Calculated properties

| compound | system | method | remark | Zr 3d5/2 XPS peak position on a binding-energy scale zeroed at the adsorbate-free surface's vacuum level and calibrated with one measured line [eV] |
|---|---|---|---|---|
| bare monoclinic ZrO2(-111) | surface Zr atom (bonded to 6 O, and to F of the adsorbate; 1.3 Å below the adsorbate-free surface's top heavy atom) beside reacted HF (split into F (on Zr) and H (on O)), coverage 0.75 per nm² | HSE06 ΔSCF on r2SCAN+rVV10 geometries | its lab check passed, but had no case like this; its calibration, in a metal, may not carry over; other products may be lower; less sure for a transition metal in a compound | 186.91 |